Computed values

Formula, System, Functional, Remark, Result
regular In-O bond near the boundary between an amorphous SiO2 layer and its amorphous InGaZnO4 underlayer (model 2), "0.2 Å into the amorphous SiO2 from interface 2, total charge 0, reaction: In-O + H2 → In-H + H-O", HSE06 + transition-state theory with a kT/h prefactor, one path at one site in one model; may include a change elsewhere in the stack; not checked against measurements, log₁₀ of the forward reaction rate (s⁻¹) including zero-point energy at 125 °C -3.4; log₁₀ of the forward reaction rate (s⁻¹) including zero-point energy at 400 °C 3.5; base-10 logarithm of the reverse rate constant (s⁻¹) including zero-point energy at 125 °C 10.3; base-10 logarithm of the reverse rate constant (s⁻¹) including zero-point energy at 400 °C 11.6
regular Si-N bond near the interface of Si2N2O on Si(001), "2.2 Å into the amorphous Si2N2O from interface 1, total charge 0, reaction: Si-N + H2 → Si-H + H-N", HSE06 + transition-state theory with a kT/h prefactor, one path at one site in one model; not checked against measurements, log₁₀ of the forward reaction rate (s⁻¹) including zero-point energy at 125 °C 0.9; log₁₀ of the forward reaction rate (s⁻¹) including zero-point energy at 400 °C 6.1; base-10 logarithm of the reverse rate constant (s⁻¹) including zero-point energy at 125 °C -8.2; base-10 logarithm of the reverse rate constant (s⁻¹) including zero-point energy at 400 °C 0.7
an O vacancy near the interface of amorphous Al2O3 on amorphous In3GaZn2O8, "0.6 Å into the amorphous In3GaZn2O8 from interface 2, total charge 0, reaction: the O vacancy + H2 → 2 H on its cations", RPBE + transition-state theory with a kT/h prefactor, "one path at one site in one model; more than one step, with one saddle converged; a lower spin state wasn't relaxed; not checked against measurements", log₁₀ of the forward reaction rate (s⁻¹) including zero-point energy at 125 °C 7.1; log₁₀ of the forward reaction rate (s⁻¹) including zero-point energy at 400 °C 9.7
Si DB with Si_2O backbonding near the HfO2/Si(001) interface, "0.6 Å into the Si from interface 2, the lower (001) face of Si against HfO2, total charge +1, reaction: Si-H + H in a bond of the channel → bare Si + H2", HSE06 + transition-state theory with a kT/h prefactor, one path at one site in one model; this method missed its lab check, log₁₀ of the forward reaction rate (s⁻¹) including zero-point energy at 125 °C 0.3; log₁₀ of the forward reaction rate (s⁻¹) including zero-point energy at 400 °C 5.7; base-10 logarithm of the reverse rate constant (s⁻¹) including zero-point energy at 125 °C 3.9; base-10 logarithm of the reverse rate constant (s⁻¹) including zero-point energy at 400 °C 7.8
a Si dangling bond (backed by two O and one Si) near the interface of SiO2 on Si(001) (model 2), "0.9 Å into the amorphous SiO2 from interface 1, total charge 0, reaction: Si-H + HF → Si-F + H2", HSE06 + transition-state theory with a kT/h prefactor, one path at one site in one model; the reactants have a lower arrangement; not checked against measurements, log₁₀ of the forward reaction rate (s⁻¹) including zero-point energy at 125 °C -2.3; log₁₀ of the forward reaction rate (s⁻¹) including zero-point energy at 400 °C 4.1
regular Zn–O bond near the interface between amorphous InGaZn4O7 and amorphous HfO2 on top of it, "1.9 Å into the amorphous InGaZn4O7 from interface 2, total charge 0, reaction: Zn-O + H2O → Zn-OH + H-O", HSE06 + transition-state theory with a kT/h prefactor, one path at one site in one model; not checked against measurements, log₁₀ of the forward reaction rate (s⁻¹) including zero-point energy at 125 °C 2.8; log₁₀ of the forward reaction rate (s⁻¹) including zero-point energy at 400 °C 7.1; base-10 logarithm of the reverse rate constant (s⁻¹) including zero-point energy at 125 °C 8.4; base-10 logarithm of the reverse rate constant (s⁻¹) including zero-point energy at 400 °C 10.5
O vacancy near the interface of HfO2 on SiO2 on Si(110), "1.2 Å into the amorphous SiO2 from interface 1, the upper (110) face of Si against SiO2, total charge 0, reaction: Si-Si + H2 → Si-H + H-Si", HSE06 + transition-state theory with a kT/h prefactor, one path at one site in one model; not checked against measurements, log₁₀ of the forward reaction rate (s⁻¹) including zero-point energy at 125 °C -3.4; log₁₀ of the forward reaction rate (s⁻¹) including zero-point energy at 400 °C 3.5; base-10 logarithm of the reverse rate constant (s⁻¹) including zero-point energy at 125 °C -19.1; base-10 logarithm of the reverse rate constant (s⁻¹) including zero-point energy at 400 °C -5.8
SiO2/Si0.75Ge0.25(110) interface with the Si0.75Ge0.25 strained to Si, "Si dangling bond (backed by three Si, a centre of the Pb family) near the interface, 0.7 Å into the Si0.75Ge0.25 from interface 2, total charge +1, reaction: Si-H + H on an anion → bare Si + H2", HISS + transition-state theory with a kT/h prefactor, one path at one site in one model; the H2 is bound to the site; an end point may not be fully relaxed; the same calculation in HSE06 missed its lab check, log₁₀ of the forward reaction rate (s⁻¹) including zero-point energy at 125 °C 6.6; log₁₀ of the forward reaction rate (s⁻¹) including zero-point energy at 400 °C 9.4
O vacancy near the interface of amorphous Al2O3 on bixbyite In2O3(001), "7.2 Å into the bixbyite In2O3 from interface 2, total charge +1, reaction: H in the O vacancy → the vacancy + H on a nearby anion", HSE06 + transition-state theory with a kT/h prefactor, one path at one site in one model; may include a change elsewhere in the stack; not checked against measurements, log₁₀ of the forward reaction rate (s⁻¹) including zero-point energy at 125 °C -5.6; log₁₀ of the forward reaction rate (s⁻¹) including zero-point energy at 400 °C 2.2; base-10 logarithm of the reverse rate constant (s⁻¹) including zero-point energy at 125 °C 5.7; base-10 logarithm of the reverse rate constant (s⁻¹) including zero-point energy at 400 °C 8.9
"near-interface Ge dangling bond backed by three Ge, GeO2 on Ge(001), model 2", "2.3 Å into the Ge from interface 1, total charge 0, reaction: Ge• + H2 → Ge-H + H", HISS + transition-state theory with a kT/h prefactor, "one path at one site in one model; the released atom ends up bonded, not free; not checked against measurements", log₁₀ of the forward reaction rate (s⁻¹) including zero-point energy at 125 °C -1.1; log₁₀ of the forward reaction rate (s⁻¹) including zero-point energy at 400 °C 4.8
an N dangling bond (backed by two Si) near the interface of Si3N4 on the polar faces of Al0.25Ga0.75N, "2.7 Å into the amorphous Si3N4 from interface 1, the metal face, (0001), of Al0.25Ga0.75N against Si3N4, total charge 0, reaction: N-H → bare N + H on a nearby anion", HSE06 + transition-state theory with a kT/h prefactor, one path at one site in one model; not checked against measurements, log₁₀ of the forward reaction rate (s⁻¹) including zero-point energy at 125 °C 1.8; log₁₀ of the forward reaction rate (s⁻¹) including zero-point energy at 400 °C 6.6
vacant O site near the boundary between HfO2/SiO2 and a Si0.75Ge0.25(001) layer constrained to the in-plane Si lattice constant, "0.3 Å into the Si0.75Ge0.25 from interface 1, the upper (001) face of Si0.75Ge0.25 against SiO2, total charge 0, reaction: Si-Si + HF → Si-F + H-Si", r2SCAN + transition-state theory with a kT/h prefactor, one path at one site in one model; not checked against measurements, log₁₀ of the forward reaction rate (s⁻¹) including zero-point energy at 125 °C 0.3; log₁₀ of the forward reaction rate (s⁻¹) including zero-point energy at 400 °C 5.7; base-10 logarithm of the reverse rate constant (s⁻¹) including zero-point energy at 125 °C -7.6; base-10 logarithm of the reverse rate constant (s⁻¹) including zero-point energy at 400 °C 1.0
Si dangling bond with threefold C back-bonding near the nitrided SiO2/4H-SiC interfaces on the polar c-plane faces, "0.7 Å into the 4H-SiC from interface 1, the Si face, (0001), of 4H-SiC against nitrided SiO2, total charge 0, reaction: Si-H + H2O → Si-OH + H2", HSE06 + transition-state theory with a kT/h prefactor, one path at one site in one model; not checked against measurements, log₁₀ of the forward reaction rate (s⁻¹) including zero-point energy at 125 °C -3.3; log₁₀ of the forward reaction rate (s⁻¹) including zero-point energy at 400 °C 3.6; base-10 logarithm of the reverse rate constant (s⁻¹) including zero-point energy at 125 °C -21.7; base-10 logarithm of the reverse rate constant (s⁻¹) including zero-point energy at 400 °C -7.3
an N dangling bond (backed by two Si) near the interface of Si3N4 on Si(001), "0.5 Å into the amorphous Si3N4 from interface 2, total charge 0, reaction: N• + H2 → N-H + H", HISS + transition-state theory with a kT/h prefactor, "one path at one site in one model; the released atom ends up bonded, not free; a carrier stays in the bands, so the reacting atoms have another charge; not checked against measurements", log₁₀ of the forward reaction rate (s⁻¹) including zero-point energy at 125 °C 10.2; log₁₀ of the forward reaction rate (s⁻¹) including zero-point energy at 400 °C 11.6; base-10 logarithm of the reverse rate constant (s⁻¹) including zero-point energy at 125 °C -8.6; base-10 logarithm of the reverse rate constant (s⁻¹) including zero-point energy at 400 °C 0.4
O vacancy near the interface of SiO2 on Si-strained Si0.5Ge0.5(001), "0.9 Å into the Si0.5Ge0.5 from interface 1, total charge +1, reaction: Si-H-Si → Si-Si + H on a nearby anion", HSE06 + transition-state theory with a kT/h prefactor, one path at one site in one model; not checked against measurements, log₁₀ of the forward reaction rate (s⁻¹) including zero-point energy at 125 °C -9.1; log₁₀ of the forward reaction rate (s⁻¹) including zero-point energy at 400 °C 0.1; base-10 logarithm of the reverse rate constant (s⁻¹) including zero-point energy at 125 °C 2.5; base-10 logarithm of the reverse rate constant (s⁻¹) including zero-point energy at 400 °C 7.0
Al2O3/Si(001) interface with a nearby oxygen vacancy, "0.2 Å into the amorphous Al2O3 from interface 1, the upper (001) face of Si against Al2O3, total charge 0, reaction: among the atoms of the O vacancy + H2, a step that breaks Si-Si, Al-O, O-Al, O-Al and H-H and forms Si-H, Si-H, Si-H and Al-H", HISS + transition-state theory with a kT/h prefactor, one path at one site in one model; a more direct path may be much lower; not checked against measurements, log₁₀ of the forward reaction rate (s⁻¹) including zero-point energy at 125 °C -11.0; log₁₀ of the forward reaction rate (s⁻¹) including zero-point energy at 400 °C -1.0; base-10 logarithm of the reverse rate constant (s⁻¹) including zero-point energy at 125 °C -2.8; base-10 logarithm of the reverse rate constant (s⁻¹) including zero-point energy at 400 °C 3.9
regular Al-O bond near the interface of Al2O3 on As-terminated In0.5Ga0.5As(001), "1.0 Å into the amorphous Al2O3 from interface 1, the upper As-terminated (001) face of In0.5Ga0.5As against Al2O3, total charge 0, reaction: Al-O + H2 → Al-H + H-O", HISS + transition-state theory with a kT/h prefactor, one path at one site in one model; the bonds that change differ from those named; not checked against measurements, log₁₀ of the forward reaction rate (s⁻¹) including zero-point energy at 125 °C -14.8; log₁₀ of the forward reaction rate (s⁻¹) including zero-point energy at 400 °C -3.2
a regular Si-O bond near the interface of Si4O5N2 on Si(001), "0.7 Å into the Si from interface 1, total charge 0, reaction: Si-O + HF → Si-F + H-O", RPBE + transition-state theory with a kT/h prefactor, one path at one site in one model; not checked against measurements, log₁₀ of the forward reaction rate (s⁻¹) including zero-point energy at 125 °C 9.1; log₁₀ of the forward reaction rate (s⁻¹) including zero-point energy at 400 °C 10.9; base-10 logarithm of the reverse rate constant (s⁻¹) including zero-point energy at 125 °C -1.9; base-10 logarithm of the reverse rate constant (s⁻¹) including zero-point energy at 400 °C 4.4
V_O defect in the interface region of a-HfO2 on a-InGa3Zn2O8, "2.6 Å into the amorphous InGa3Zn2O8 from interface 2, total charge 0, reaction: the O vacancy + H2 → 2 H on its cations", r2SCAN + transition-state theory with a kT/h prefactor, one path at one site in one model; the H2 is bound to the site; not checked against measurements, log₁₀ of the forward reaction rate (s⁻¹) including zero-point energy at 125 °C 9.5; log₁₀ of the forward reaction rate (s⁻¹) including zero-point energy at 400 °C 11.1; base-10 logarithm of the reverse rate constant (s⁻¹) including zero-point energy at 125 °C -1.1; base-10 logarithm of the reverse rate constant (s⁻¹) including zero-point energy at 400 °C 4.9
V_O near the interfaces of SiO2 on polar-terminated GaN, "3.0 Å into the amorphous SiO2 from interface 1, the Ga face, (0001), of GaN against SiO2, total charge 0, reaction: Si-Si + H2 → Si-H + H-Si", RPBE + transition-state theory with a kT/h prefactor, one path at one site in one model; may include a change elsewhere in the stack; not checked against measurements, log₁₀ of the forward reaction rate (s⁻¹) including zero-point energy at 125 °C -19.7; log₁₀ of the forward reaction rate (s⁻¹) including zero-point energy at 400 °C -6.1; base-10 logarithm of the reverse rate constant (s⁻¹) including zero-point energy at 125 °C -16.3; base-10 logarithm of the reverse rate constant (s⁻¹) including zero-point energy at 400 °C -4.1
Ge DB with Ge_2O backbonding near the Al2O3/Ge(001) interface, "0.3 Å into the Ge from interface 2, the lower (001) face of Ge against Al2O3, total charge 0, reaction: Ge• + H2 → Ge-H + H", r2SCAN+rVV10 + transition-state theory with a kT/h prefactor, "one path at one site in one model; the released atom ends up bonded, not free; an end point may not be fully relaxed; more than one step, with one saddle converged; the path dips below its start; not checked against measurements", log₁₀ of the forward reaction rate (s⁻¹) including zero-point energy at 125 °C 2.1; log₁₀ of the forward reaction rate (s⁻¹) including zero-point energy at 400 °C 6.7
an O vacancy near the interface of amorphous HfO2 on amorphous Al2O3, "1.9 Å into the amorphous Al2O3 from interface 1, total charge +1, reaction: H in the O vacancy → the vacancy + H on a nearby anion", HISS + transition-state theory with a kT/h prefactor, one path at one site in one model; not checked against measurements, log₁₀ of the forward reaction rate (s⁻¹) including zero-point energy at 125 °C -32.6; log₁₀ of the forward reaction rate (s⁻¹) including zero-point energy at 400 °C -13.8; base-10 logarithm of the reverse rate constant (s⁻¹) including zero-point energy at 125 °C -0.2; base-10 logarithm of the reverse rate constant (s⁻¹) including zero-point energy at 400 °C 5.4
O vacancy near the Al2O3/Ga-terminated GaAs(001) interface, "1.1 Å into the amorphous Al2O3 from interface 1, the upper cation-terminated (001) face of GaAs against Al2O3, total charge +1, reaction: H in the O vacancy → the vacancy + H on a nearby anion", HISS + transition-state theory with a kT/h prefactor, one path at one site in one model; not checked against measurements, log₁₀ of the forward reaction rate (s⁻¹) including zero-point energy at 125 °C -5.4; log₁₀ of the forward reaction rate (s⁻¹) including zero-point energy at 400 °C 2.3; base-10 logarithm of the reverse rate constant (s⁻¹) including zero-point energy at 125 °C 6.4; base-10 logarithm of the reverse rate constant (s⁻¹) including zero-point energy at 400 °C 9.3
regular Ga-O bond near the interface of amorphous SiO2 on β-Ga2O3(010), "1.5 Å into the β-Ga2O3 from interface 1, total charge 0, reaction: Ga-O + H2 → Ga-H + H-O", r2SCAN + transition-state theory with a kT/h prefactor, one path at one site in one model; not checked against measurements, log₁₀ of the forward reaction rate (s⁻¹) including zero-point energy at 125 °C -3.5; log₁₀ of the forward reaction rate (s⁻¹) including zero-point energy at 400 °C 3.4; base-10 logarithm of the reverse rate constant (s⁻¹) including zero-point energy at 125 °C 4.0; base-10 logarithm of the reverse rate constant (s⁻¹) including zero-point energy at 400 °C 7.9
regular In–O bond near the interface between amorphous InGaZnO4 and amorphous Al2O3 on top of it, "3.3 Å into the amorphous InGaZnO4 from interface 2, total charge 0, reaction: In-O + H2O → In-OH + H-O", r2SCAN + transition-state theory with a kT/h prefactor, one path at one site in one model; may include a change elsewhere in the stack; not checked against measurements, log₁₀ of the forward reaction rate (s⁻¹) including zero-point energy at 125 °C 7.2; log₁₀ of the forward reaction rate (s⁻¹) including zero-point energy at 400 °C 9.8
regular Hf–O bond near the interface between amorphous In3GaZn2O8 and amorphous HfO2 on top of it, "0.8 Å into the amorphous HfO2 from interface 1, total charge 0, reaction: Hf-O + H2 → Hf-H + H-O", HSE06 + transition-state theory with a kT/h prefactor, one path at one site in one model; not checked against measurements, log₁₀ of the forward reaction rate (s⁻¹) including zero-point energy at 125 °C 7.1; log₁₀ of the forward reaction rate (s⁻¹) including zero-point energy at 400 °C 9.7; base-10 logarithm of the reverse rate constant (s⁻¹) including zero-point energy at 125 °C 8.3; base-10 logarithm of the reverse rate constant (s⁻¹) including zero-point energy at 400 °C 10.4
a regular Hf-O bond near the interface of orthorhombic Hf0.5Zr0.5O2(100) on amorphous SiO2, "0.2 Å into the orthorhombic Hf0.5Zr0.5O2 from interface 1, total charge 0, reaction: Hf-O + H2 → Hf-H + H-O", HISS + transition-state theory with a kT/h prefactor, one path at one site in one model; not checked against measurements, log₁₀ of the forward reaction rate (s⁻¹) including zero-point energy at 125 °C -18.3; log₁₀ of the forward reaction rate (s⁻¹) including zero-point energy at 400 °C -5.3; base-10 logarithm of the reverse rate constant (s⁻¹) including zero-point energy at 125 °C -10.4; base-10 logarithm of the reverse rate constant (s⁻¹) including zero-point energy at 400 °C -0.6
N dangling bond (backed by three Ga) near the interface of Al2O3 on GaN(0001), "1.1 Å into the GaN from interface 2, the N face, (000-1), of GaN against Al2O3, total charge 0, reaction: N-H + H′2 → N-H′ + HH′", r2SCAN + transition-state theory with a kT/h prefactor, one path at one site in one model; not checked against measurements, log₁₀ of the forward reaction rate (s⁻¹) including zero-point energy at 125 °C -9.4; log₁₀ of the forward reaction rate (s⁻¹) including zero-point energy at 400 °C -0.1; base-10 logarithm of the reverse rate constant (s⁻¹) including zero-point energy at 125 °C -9.4; base-10 logarithm of the reverse rate constant (s⁻¹) including zero-point energy at 400 °C -0.1